formula, space group, theory, V/N [A^3/atom]
SrHfN2, I41/amd, HSE06 hybrid DFT, 14.4
NaCuZrS₃, Cmcm, DFT (PBE), 19.9
NaBeWN₃, Cmcm, DFT (PBE), 11.2
CuPd₂Cl₆, P2₁/c, r2SCAN+rVV10, 21.8